Relaxed structures from a DFT study of a free-standing (001) film of 6 cation layers cut from monoclinic (P21/c) HfO2; 2×1 cell, bare, doped with 1 Mg for Hf and 1 O vacancy per 53 Å² cell

They can include metastable forms, forms that only their symmetry keeps from distorting, and reference structures, such as a clean host or a free molecule. Many lattices were held, and may come from another functional. Learned potentials proposed many of the starting structures, and made any amorphous part.

A film (23 Hf, 1 Mg and 47 O atoms), relaxed in r2SCAN+rVV10:
71
Lattice="10.1736 0 0 0 5.1829 0 0 0 29.2" pbc="T T F"
O 4.017 1.532 6.987
O 9.107 1.53 6.982
O 1.243 4.184 7.316
O 6.325 4.187 7.313
Hf 2.793 0.257 7.895
Hf 7.881 0.257 7.89
Hf 0.066 2.788 8.13
Hf 5.152 2.791 8.131
O 6.646 1.562 8.642
O 1.557 1.558 8.65
O 3.576 3.895 9.043
O 8.664 3.893 9.034
O 9.017 1.23 9.548
O 3.93 1.232 9.554
O 0.806 3.547 10.048
O 5.894 3.549 10.044
Hf 7.548 2.391 10.449
Hf 2.46 2.388 10.457
Hf 4.706 4.972 10.834
Hf 9.796 4.975 10.833
O 1.248 0.971 11.235
O 6.334 0.971 11.226
O 3.131 3.89 11.782
O 8.222 3.891 11.769
O 3.584 1.36 12.124
O 8.673 1.36 12.112
O 0.379 4.27 12.706
O 5.467 4.264 12.697
Hf 2.048 0.244 13.072
Hf 7.133 0.244 13.056
Hf 4.254 2.837 13.477
Hf 9.359 2.824 13.469
O 0.843 1.675 13.841
O 5.913 1.673 13.832
O 2.7 3.937 14.444
O 7.798 3.933 14.415
O 3.172 1.286 14.735
O 8.255 1.28 14.71
O 10.123 3.526 15.326
O 5.051 3.581 15.31
Hf 1.617 2.375 15.708
Hf 6.701 2.409 15.656
Hf 3.826 4.983 16.108
Hf 8.93 4.978 16.08
O 0.419 0.932 16.461
O 5.448 1.023 16.484
O 7.354 3.891 17.021
O 2.289 3.879 17.061
O 7.808 1.361 17.322
O 2.735 1.34 17.384
O 4.637 4.225 17.936
O 9.719 4.211 17.891
Hf 1.236 0.132 18.318
Hf 6.225 0.312 18.298
Hf 8.433 2.866 18.655
Hf 3.392 2.849 18.817
O 10.036 1.519 19.06
O 4.915 1.5 19.284
O 1.736 3.768 19.608
O 7.02 4.083 19.572
O 7.396 1.456 19.998
O 2.296 1.219 20.051
O 9.36 3.624 20.489
O 4.234 3.677 20.568
Hf 0.626 2.233 20.714
Mg 3.953 0.383 20.829
Hf 5.918 2.681 21.065
Hf 8.172 5.069 21.182
O 9.738 1.001 21.832
O 5.213 1.208 22.014
O 7.063 3.871 22.218

A film (23 Hf, 1 Mg and 47 O atoms), relaxed in r2SCAN+rVV10:
71
Lattice="10.1736 0 0 0 5.1829 0 0 0 29.2" pbc="T T F"
O 4.036 1.503 6.989
O 9.127 1.5 6.977
O 1.259 4.155 7.328
O 6.337 4.159 7.321
Hf 2.815 0.225 7.899
Hf 7.901 0.226 7.886
Hf 0.083 2.752 8.133
Hf 5.168 2.758 8.137
O 1.582 1.531 8.648
O 6.67 1.535 8.637
O 8.679 3.859 9.032
O 3.59 3.861 9.052
O 9.041 1.194 9.538
O 3.952 1.197 9.557
O 0.813 3.498 10.064
O 5.906 3.509 10.055
Hf 7.571 2.359 10.442
Hf 2.481 2.355 10.46
Hf 4.721 4.938 10.842
Hf 9.816 4.946 10.833
O 1.282 0.921 11.223
O 6.356 0.93 11.216
O 3.143 3.855 11.793
O 8.237 3.861 11.767
O 3.607 1.331 12.128
O 8.696 1.334 12.09
O 5.474 4.24 12.713
O 0.381 4.266 12.725
Hf 7.154 0.213 13.042
Hf 2.07 0.212 13.076
Hf 4.265 2.805 13.488
Hf 9.377 2.79 13.46
O 0.884 1.675 13.809
O 5.935 1.651 13.821
O 7.808 3.9 14.412
O 2.711 3.905 14.457
O 3.193 1.244 14.746
O 8.281 1.245 14.663
O 5.052 3.533 15.34
O 10.116 3.458 15.34
Hf 6.726 2.379 15.633
Hf 1.634 2.342 15.704
Hf 3.827 4.939 16.135
Hf 8.959 4.965 16.055
O 0.478 0.858 16.406
O 5.465 0.973 16.468
O 7.355 3.887 17.021
O 2.288 3.826 17.08
O 7.848 1.36 17.227
O 2.749 1.295 17.403
O 9.715 4.243 17.888
O 4.612 4.199 18.011
Hf 6.281 0.27 18.24
Hf 1.25 0.09 18.336
Hf 8.455 2.859 18.621
Hf 3.371 2.765 18.846
O 10.101 1.572 18.968
O 4.92 1.421 19.252
O 1.746 3.735 19.637
O 6.938 3.992 19.587
O 7.457 1.374 19.779
O 2.304 1.167 20.103
O 9.288 3.611 20.473
Mg 4.084 0.211 20.717
Hf 0.544 2.211 20.702
O 4.231 3.452 20.697
Hf 6.018 2.537 20.949
Hf 7.929 5.041 21.251
O 5.85 0.718 21.695
O 9.576 0.963 21.738
O 7.138 3.519 22.223

A film (23 Hf, 1 Mg and 47 O atoms), relaxed in r2SCAN+rVV10:
71
Lattice="10.1736 0 0 0 5.1829 0 0 0 29.2" pbc="T T F"
O 4.005 1.492 6.992
O 9.091 1.491 6.981
O 1.24 4.141 7.302
O 6.318 4.144 7.303
Hf 2.78 0.218 7.897
Hf 7.865 0.22 7.888
Hf 0.058 2.753 8.12
Hf 5.142 2.757 8.128
O 1.538 1.513 8.653
O 6.623 1.515 8.653
O 3.57 3.859 9.041
O 8.659 3.86 9.025
O 8.999 1.199 9.549
O 3.911 1.197 9.565
O 0.807 3.523 10.024
O 5.895 3.532 10.028
Hf 2.442 2.351 10.461
Hf 7.53 2.352 10.451
Hf 4.692 4.932 10.835
Hf 9.785 4.935 10.82
O 1.227 0.945 11.243
O 6.3 0.957 11.251
O 3.126 3.848 11.78
O 8.216 3.851 11.761
O 3.565 1.315 12.145
O 8.653 1.311 12.114
O 0.389 4.204 12.663
O 5.472 4.195 12.68
Hf 2.03 0.2 13.078
Hf 7.11 0.209 13.063
Hf 4.249 2.796 13.486
Hf 9.351 2.788 13.45
O 0.822 1.616 13.85
O 5.873 1.596 13.887
O 2.705 3.9 14.444
O 7.792 3.887 14.404
O 8.227 1.248 14.717
O 3.154 1.254 14.776
O 10.159 3.557 15.243
O 5.063 3.573 15.298
Hf 1.601 2.364 15.704
Hf 6.682 2.359 15.7
Hf 8.899 4.918 16.044
Hf 3.843 4.951 16.134
O 0.33 0.976 16.457
O 5.43 1.013 16.579
O 7.369 3.859 17.007
O 2.299 3.852 17.061
O 7.818 1.275 17.353
O 2.664 1.354 17.447
O 9.809 4.014 17.774
O 4.711 4.118 17.9
Hf 1.1 0.162 18.259
Hf 6.31 0.161 18.325
Hf 8.609 2.712 18.729
Hf 3.342 2.913 18.809
O 9.963 1.256 19.245
O 4.81 1.351 19.321
O 7.084 3.858 19.54
O 2.26 4.431 19.633
O 7.338 1.262 20.049
O 2.343 1.808 20.325
O 9.542 3.527 20.416
O 4.514 3.753 20.539
Hf 3.751 0.426 20.76
Mg 0.478 2.03 20.979
Hf 6.086 2.634 21.091
Hf 8.405 4.955 21.182
O 4.954 1.279 22.032
O 9.662 0.842 22.096
O 7.152 3.797 22.219

A film (23 Hf, 1 Mg and 47 O atoms), relaxed in r2SCAN+rVV10:
71
Lattice="10.1736 0 0 0 5.1829 0 0 0 29.2" pbc="T T F"
O 4.071 1.56 7.021
O 9.174 1.551 7.019
O 1.304 4.204 7.356
O 6.38 4.215 7.357
Hf 2.853 0.281 7.931
Hf 7.944 0.28 7.926
Hf 0.127 2.81 8.169
Hf 5.21 2.813 8.169
O 1.615 1.577 8.694
O 6.714 1.594 8.667
O 3.633 3.92 9.086
O 8.722 3.912 9.071
O 9.079 1.248 9.587
O 3.991 1.257 9.585
O 0.866 3.57 10.09
O 5.945 3.556 10.087
Hf 2.52 2.408 10.495
Hf 7.61 2.413 10.483
Hf 4.762 4.993 10.867
Hf 9.857 4.998 10.876
O 6.408 0.971 11.235
O 1.304 0.998 11.284
O 3.182 3.906 11.832
O 8.285 3.912 11.805
O 3.646 1.373 12.144
O 8.735 1.387 12.155
O 5.518 4.299 12.728
O 0.438 4.293 12.755
Hf 2.11 0.272 13.115
Hf 7.19 0.262 13.079
Hf 9.417 2.849 13.515
Hf 4.314 2.853 13.502
O 5.995 1.717 13.818
O 0.895 1.697 13.894
O 7.86 3.961 14.447
O 2.744 3.96 14.514
O 3.238 1.315 14.743
O 8.309 1.298 14.762
O 5.108 3.569 15.305
O 0.012 3.567 15.39
Hf 1.699 2.425 15.736
Hf 6.74 2.405 15.688
Hf 8.946 4.989 16.11
Hf 3.9 4.989 16.16
O 5.564 0.978 16.45
O 0.413 1.008 16.494
O 7.484 3.826 17.045
O 2.293 3.886 17.195
O 2.781 1.332 17.344
O 7.895 1.293 17.428
O 4.772 4.204 17.823
O 9.761 4.257 18.033
Hf 1.245 0.239 18.204
Hf 6.302 0.16 18.325
Mg 3.755 2.711 18.426
Hf 8.558 2.787 18.704
O 5.077 1.487 19.11
O 0.091 1.695 19.112
O 7.007 3.805 19.599
O 1.932 0.458 20.238
O 7.322 1.114 20.221
O 4.098 3.47 20.348
O 9.287 3.341 20.684
Hf 5.645 2.21 20.935
Hf 0.489 1.927 21.115
Hf 7.964 4.671 21.323
Hf 3.119 4.652 21.457
O 4.528 0.861 21.907
O 9.496 0.673 22.038
O 1.809 3.184 21.974
O 6.627 3.512 22.181

A film (23 Hf, 1 Mg and 47 O atoms), relaxed in r2SCAN+rVV10:
71
Lattice="10.1736 0 0 0 5.1829 0 0 0 29.3" pbc="T T F"
O 4.038 1.491 7.003
O 9.119 1.493 7.009
O 1.261 4.147 7.334
O 6.354 4.14 7.316
Hf 2.812 0.221 7.912
Hf 7.895 0.217 7.913
Hf 0.085 2.753 8.149
Hf 5.176 2.755 8.14
O 1.575 1.522 8.667
O 6.651 1.51 8.677
O 3.6 3.856 9.052
O 8.686 3.859 9.053
O 3.945 1.195 9.573
O 9.027 1.196 9.578
O 5.931 3.539 10.036
O 0.825 3.51 10.065
Hf 2.478 2.351 10.475
Hf 7.558 2.352 10.475
Hf 4.727 4.934 10.846
Hf 9.814 4.937 10.851
O 1.269 0.929 11.246
O 6.323 0.968 11.282
O 3.155 3.859 11.789
O 8.24 3.853 11.788
O 3.602 1.325 12.146
O 8.676 1.32 12.144
O 0.395 4.232 12.72
O 5.515 4.175 12.682
Hf 2.068 0.202 13.081
Hf 7.142 0.201 13.091
Hf 4.293 2.792 13.501
Hf 9.352 2.801 13.487
O 0.853 1.645 13.832
O 5.879 1.547 13.943
O 2.74 3.891 14.436
O 7.811 3.901 14.437
O 8.257 1.249 14.744
O 3.184 1.246 14.757
O 10.148 3.515 15.329
O 5.115 3.586 15.313
Hf 1.623 2.368 15.653
Hf 6.696 2.296 15.761
Hf 8.913 4.943 16.102
Hf 3.907 4.969 16.138
O 0.425 0.924 16.445
O 5.396 1.08 16.706
O 7.437 3.754 17.034
O 2.285 3.865 17.027
O 7.889 1.248 17.384
O 2.734 1.318 17.405
O 4.653 4.118 17.922
O 9.727 4.211 17.941
Mg 6.389 5.112 18.092
Hf 1.113 0.257 18.294
Hf 3.299 2.885 18.614
Hf 8.468 2.774 18.693
O 0.005 1.684 19.148
O 1.964 4.019 19.576
O 7.052 3.992 19.667
O 2.37 1.347 20.104
O 7.383 1.458 20.162
O 4.363 3.474 20.391
O 9.472 3.715 20.529
Hf 0.78 2.481 21.023
Hf 6.039 2.649 21.108
Hf 3.229 4.954 21.138
Hf 8.234 5.059 21.212
O 4.834 1.005 21.565
O 9.753 1.116 21.843
O 1.993 3.756 22.121
O 7.06 3.85 22.297

A film (23 Hf, 1 Mg and 47 O atoms), relaxed in r2SCAN+rVV10:
71
Lattice="10.1736 0 0 0 5.1829 0 0 0 29.2" pbc="T T F"
O 4.072 1.529 6.982
O 9.161 1.528 6.986
O 1.3 4.179 7.302
O 6.387 4.182 7.311
Hf 2.847 0.255 7.889
Hf 7.936 0.255 7.894
Hf 0.124 2.791 8.125
Hf 5.21 2.788 8.125
O 6.698 1.556 8.648
O 1.606 1.551 8.652
O 3.636 3.893 9.029
O 8.723 3.892 9.036
O 3.981 1.231 9.548
O 9.069 1.23 9.557
O 5.951 3.549 10.041
O 0.874 3.566 10.028
Hf 2.513 2.39 10.449
Hf 7.603 2.39 10.457
Hf 4.767 4.975 10.827
Hf 9.85 4.971 10.832
O 6.389 0.974 11.232
O 1.284 0.994 11.252
O 3.191 3.893 11.763
O 8.279 3.897 11.77
O 3.635 1.357 12.108
O 8.724 1.37 12.134
O 0.454 4.23 12.684
O 5.522 4.268 12.698
Hf 2.102 0.231 13.055
Hf 7.19 0.248 13.071
Hf 4.331 2.82 13.461
Hf 9.39 2.847 13.491
O 5.98 1.665 13.842
O 0.839 1.613 13.894
O 2.765 3.919 14.41
O 7.855 3.944 14.413
O 3.215 1.271 14.693
O 8.315 1.304 14.752
O 5.092 3.52 15.312
O 0.034 3.616 15.339
Hf 1.647 2.369 15.653
Hf 6.766 2.387 15.719
Hf 3.942 4.989 16.051
Hf 8.938 5.024 16.149
O 5.54 0.956 16.466
O 0.393 1.108 16.648
O 2.338 3.857 17.004
O 7.376 3.935 16.961
O 2.815 1.3 17.293
O 7.85 1.336 17.414
O 4.655 4.2 17.904
O 9.725 4.346 17.997
Hf 1.32 5.175 18.18
Hf 6.368 0.15 18.352
Mg 8.432 2.891 18.517
Hf 3.529 2.737 18.643
O 5.042 1.52 19.11
O 1.936 3.727 19.577
O 6.982 3.747 19.556
O 2.038 1.107 19.905
O 7.245 0.979 20.235
O 9.42 3.177 20.313
O 4.3 3.528 20.508
Hf 5.809 2.243 20.993
Hf 0.787 2.297 21.074
Hf 8.201 4.587 21.09
Hf 3.007 4.808 21.194
O 9.867 0.678 21.554
O 4.412 0.946 21.776
O 7 3.441 22.146
O 1.863 3.53 22.218

A film (23 Hf, 1 Mg and 47 O atoms), relaxed in r2SCAN+rVV10:
71
Lattice="10.1736 0 0 0 5.1829 0 0 0 29.2" pbc="T T F"
O 3.912 1.472 6.995
O 8.999 1.473 6.999
O 1.154 4.119 7.29
O 6.248 4.117 7.287
Hf 2.683 0.203 7.9
Hf 7.773 0.201 7.904
Hf 5.062 2.743 8.119
Hf 10.145 2.743 8.123
O 1.432 1.486 8.675
O 6.521 1.485 8.672
O 3.495 3.849 9.026
O 8.577 3.843 9.039
O 3.81 1.191 9.569
O 8.899 1.183 9.573
O 0.74 3.543 10.003
O 5.831 3.543 9.997
Hf 2.343 2.335 10.468
Hf 7.437 2.34 10.469
Hf 4.614 4.919 10.819
Hf 9.695 4.915 10.833
O 1.099 0.971 11.293
O 6.193 0.973 11.281
O 3.053 3.839 11.758
O 8.133 3.842 11.78
O 3.458 1.291 12.145
O 8.553 1.303 12.144
O 0.336 4.119 12.64
O 5.422 4.14 12.626
Hf 1.928 0.174 13.084
Hf 7.023 0.19 13.084
Hf 4.177 2.779 13.454
Hf 9.249 2.783 13.493
O 5.76 1.533 13.929
O 0.627 1.473 13.971
O 2.622 3.849 14.393
O 7.729 3.906 14.442
O 8.138 1.286 14.739
O 3.035 1.207 14.762
O 5.035 3.62 15.19
O 10.13 3.626 15.263
Hf 1.498 2.297 15.721
Hf 6.567 2.353 15.711
Hf 3.721 4.876 16.089
Hf 8.886 5.003 16.115
O 5.229 1.056 16.619
O 0.07 1.327 16.827
O 2.41 3.586 16.967
O 7.419 3.802 17.062
O 7.639 1.229 17.27
O 2.533 1.067 17.441
O 4.789 3.883 17.724
O 9.824 4.251 17.824
Mg 8.952 2.546 17.925
Hf 6.229 0.055 18.181
Hf 3.472 2.617 18.581
Hf 0.921 0.293 18.667
O 4.777 1.107 19.272
O 2.269 4.06 19.444
O 9.867 1.818 19.503
O 7.159 0.466 19.956
O 2.304 1.491 20.138
O 4.733 3.534 20.317
O 10.12 4.573 20.512
Hf 5.886 1.959 20.895
Hf 3.529 5.077 20.943
Hf 8.933 0.974 21.072
Hf 1.124 3.021 21.073
O 7.62 2.405 21.637
O 4.787 0.918 22.065
O 2.411 4.038 22.131
O 0.114 1.814 22.205

A film (23 Hf, 1 Mg and 47 O atoms), relaxed in r2SCAN+rVV10:
71
Lattice="10.1736 0 0 0 5.1829 0 0 0 29.1" pbc="T T F"
O 3.799 1.571 7.001
O 8.885 1.571 6.989
O 1.058 4.213 7.265
O 6.132 4.217 7.283
Hf 2.57 0.299 7.902
Hf 7.655 0.305 7.896
Hf 4.947 2.845 8.119
Hf 10.041 2.847 8.103
O 1.312 1.578 8.676
O 6.4 1.581 8.68
O 3.385 3.946 9.03
O 8.477 3.953 9.013
O 3.693 1.287 9.578
O 8.782 1.296 9.564
O 0.649 3.667 9.966
O 5.722 3.654 9.998
Hf 2.232 2.445 10.467
Hf 7.318 2.438 10.467
Hf 4.502 5.021 10.832
Hf 9.592 5.021 10.805
O 0.974 1.102 11.301
O 6.069 1.088 11.308
O 8.038 3.943 11.744
O 2.944 3.944 11.766
O 8.435 1.389 12.14
O 3.349 1.398 12.15
O 0.253 4.203 12.584
O 5.315 4.23 12.645
Hf 1.82 0.283 13.081
Hf 6.904 0.29 13.095
Hf 9.169 2.876 13.44
Hf 4.057 2.879 13.49
O 0.517 1.566 13.986
O 5.622 1.599 13.994
O 7.639 3.945 14.373
O 2.539 4.008 14.422
O 2.917 1.381 14.74
O 8.012 1.338 14.754
O 4.923 3.722 15.249
O 10.059 3.769 15.155
Hf 1.33 2.413 15.74
Hf 6.508 2.469 15.737
Hf 8.725 5.017 16.078
Hf 3.68 5.081 16.068
O 5.025 1.425 16.742
O 10.109 1.297 16.783
O 7.072 4.116 16.849
O 2.317 3.75 17.034
O 2.458 1.183 17.274
O 7.604 1.386 17.419
O 9.679 3.947 17.641
O 4.59 4.339 17.906
Mg 1.038 5.122 17.922
Hf 3.77 2.5 18.15
Hf 6.373 0.024 18.536
Hf 9.068 2.34 18.619
O 5.28 1.676 19.321
O 7.651 3.763 19.358
O 0.204 0.847 19.46
O 2.86 2.205 19.913
O 7.727 1.189 20.073
O 10.125 3.303 20.316
O 5.375 4.409 20.398
Hf 4.153 0.755 20.918
Hf 6.523 2.788 20.937
Hf 8.912 4.844 20.931
Hf 1.084 1.711 21.035
O 2.41 0.33 21.661
O 9.869 0.872 22.111
O 5.224 1.82 22.082
O 7.748 3.773 22.067

A film (23 Hf, 1 Mg and 47 O atoms), relaxed in r2SCAN+rVV10:
71
Lattice="10.1736 0 0 0 5.1829 0 0 0 29.2" pbc="T T F"
O 4.055 1.503 7.009
O 9.108 1.52 7.018
O 6.37 4.149 7.31
O 1.267 4.172 7.326
Hf 2.819 0.239 7.917
Hf 7.89 0.241 7.924
Hf 0.092 2.78 8.146
Hf 5.186 2.775 8.142
O 6.634 1.51 8.72
O 1.583 1.55 8.659
O 3.609 3.863 9.041
O 8.697 3.889 9.057
O 3.947 1.205 9.582
O 9.023 1.227 9.584
O 5.956 3.6 10.026
O 0.839 3.544 10.051
Hf 2.493 2.389 10.467
Hf 7.559 2.384 10.492
Hf 9.809 4.956 10.844
Hf 4.751 4.966 10.868
O 1.27 0.964 11.233
O 6.284 1.067 11.373
O 3.177 3.899 11.768
O 8.251 3.88 11.788
O 8.675 1.346 12.137
O 3.611 1.356 12.149
O 0.418 4.242 12.695
O 5.559 4.157 12.701
Hf 2.069 0.215 13.026
Hf 7.145 0.281 13.155
Hf 4.382 2.758 13.534
Hf 9.353 2.818 13.479
O 0.863 1.66 13.817
O 5.833 1.454 14.148
O 2.736 3.862 14.401
O 7.861 3.987 14.427
O 3.164 1.221 14.737
O 8.343 1.324 14.728
O 10.168 3.563 15.325
O 5.081 3.586 15.357
Mg 6.849 2.611 15.545
Hf 1.587 2.349 15.635
Hf 3.737 4.869 15.987
Hf 8.899 5.001 16.058
O 0.433 0.942 16.482
O 2.336 3.812 16.998
O 7.432 3.875 17.083
O 2.832 1.3 17.342
O 7.73 1.26 17.389
O 4.696 4.398 17.826
O 9.791 4.195 17.916
Hf 1.237 0.205 18.293
Hf 6.433 0.082 18.439
Hf 3.557 2.816 18.606
Hf 8.581 2.767 18.613
O 5.236 1.69 18.933
O 0.019 1.586 19.101
O 2.057 3.918 19.54
O 7.137 3.822 19.661
O 2.376 1.257 20.053
O 7.433 1.143 20.165
O 4.438 3.61 20.417
O 9.498 3.58 20.489
Hf 0.807 2.341 20.984
Hf 5.91 2.357 20.98
Hf 3.155 4.879 21.182
Hf 8.288 4.848 21.32
O 4.702 0.961 21.739
O 9.83 0.946 21.849
O 1.953 3.604 22.113
O 7.03 3.563 22.191

A film (23 Hf, 1 Mg and 47 O atoms), relaxed in r2SCAN+rVV10:
71
Lattice="10.1736 0 0 0 5.1829 0 0 0 29.1" pbc="T T F"
O 3.991 1.459 6.989
O 9.039 1.47 7.01
O 1.182 4.124 7.327
O 6.28 4.114 7.363
Hf 2.755 0.183 7.888
Hf 7.829 0.192 7.933
Hf 0.007 2.728 8.145
Hf 5.107 2.706 8.16
O 1.517 1.5 8.628
O 6.599 1.486 8.71
O 3.531 3.813 9.022
O 8.607 3.826 9.072
O 3.89 1.145 9.545
O 8.98 1.171 9.583
O 0.747 3.476 10.059
O 5.839 3.471 10.116
Hf 2.401 2.318 10.424
Hf 7.524 2.339 10.501
Hf 4.678 4.924 10.862
Hf 9.765 4.924 10.872
O 1.23 0.893 11.234
O 6.283 0.932 11.297
O 3.111 3.801 11.745
O 8.176 3.862 11.817
O 3.54 1.275 12.065
O 8.627 1.319 12.151
O 0.376 4.222 12.723
O 5.364 4.313 12.852
Hf 2.045 0.186 13.122
Hf 7.072 0.229 13.134
Hf 4.165 2.697 13.365
Hf 9.347 2.795 13.494
O 0.836 1.643 13.806
O 5.93 1.837 13.905
O 2.894 3.89 14.431
O 7.763 3.906 14.456
O 3.176 1.302 14.658
O 8.278 1.231 14.752
O 10.156 3.508 15.298
Hf 1.693 2.4 15.703
Hf 6.854 2.266 15.775
Hf 9.005 4.924 16.133
Mg 3.727 5.149 16.146
O 0.435 0.955 16.432
O 5.513 0.955 16.357
O 7.464 3.768 17.022
O 2.262 3.877 17.018
O 2.753 1.348 17.34
O 7.84 1.236 17.395
O 4.797 3.958 17.488
O 9.762 4.223 17.931
Hf 6.166 0.113 18.186
Hf 1.244 0.211 18.296
Hf 3.49 2.839 18.557
Hf 8.558 2.782 18.741
O 0.031 1.639 19.099
O 5.089 1.554 19.06
O 7.13 4.052 19.548
O 2.045 3.954 19.55
O 2.354 1.29 20.061
O 7.483 1.422 20.176
O 4.489 3.78 20.255
O 9.48 3.649 20.507
Hf 0.82 2.42 20.991
Hf 5.872 2.466 20.961
Hf 3.203 4.967 21.17
Hf 8.246 4.994 21.223
O 9.827 1.028 21.822
O 4.678 1.106 21.793
O 2.024 3.667 22.096
O 6.966 3.755 22.111

A film (23 Hf, 1 Mg and 47 O atoms), relaxed in r2SCAN+rVV10:
71
Lattice="10.1736 0 0 0 5.1829 0 0 0 29.2" pbc="T T F"
O 4.051 1.531 7.047
O 9.159 1.511 7.023
O 6.368 4.162 7.326
O 1.304 4.121 7.445
Hf 7.896 0.238 7.892
Hf 2.853 0.237 7.968
Hf 0.111 2.731 8.224
Hf 5.192 2.78 8.189
O 6.69 1.541 8.695
O 1.548 1.445 8.785
O 3.668 3.903 9.084
O 8.734 3.925 9.054
O 3.951 1.217 9.611
O 9.035 1.254 9.563
O 6.003 3.55 10.08
O 0.774 3.387 10.247
Hf 7.558 2.341 10.524
Hf 2.441 2.201 10.637
Hf 9.807 4.995 10.75
Hf 4.679 4.906 10.889
O 6.385 0.9 11.252
O 1.266 0.695 11.394
O 3.206 3.734 11.79
O 8.568 3.768 11.904
O 8.702 1.195 12.152
O 3.682 1.253 12.163
O 5.561 4.141 12.679
Hf 7.096 0.18 13.114
Mg 2.228 0.315 13.189
Hf 4.23 2.793 13.488
Hf 9.296 2.612 13.598
O 0.897 1.774 13.769
O 5.964 1.637 13.867
O 2.759 3.986 14.432
O 7.799 3.915 14.479
O 8.282 1.284 14.765
O 3.242 1.38 14.82
O 0.048 3.719 15.124
O 5.086 3.583 15.319
Hf 1.662 2.452 15.633
Hf 6.671 2.416 15.726
Hf 3.832 4.998 16.078
Hf 8.962 4.971 16.119
O 0.397 1.049 16.455
O 5.511 0.966 16.486
O 2.307 3.888 17.035
O 7.418 3.865 17.063
O 2.756 1.346 17.409
O 7.846 1.329 17.403
O 4.657 4.244 17.919
O 9.793 4.196 17.863
Hf 1.199 0.275 18.315
Hf 6.263 0.255 18.341
Hf 3.435 2.849 18.708
Hf 8.527 2.833 18.712
O 10.152 1.644 19.143
O 5.083 1.679 19.135
O 1.975 4.021 19.603
O 7.066 4.002 19.612
O 7.403 1.345 20.137
O 2.315 1.356 20.134
O 4.347 3.688 20.516
O 9.446 3.697 20.487
Hf 0.741 2.448 21.038
Hf 5.829 2.45 21.042
Hf 3.103 4.986 21.267
Hf 8.201 4.983 21.268
O 4.65 1.06 21.859
O 9.737 1.065 21.867
O 1.875 3.714 22.174
O 6.978 3.71 22.177
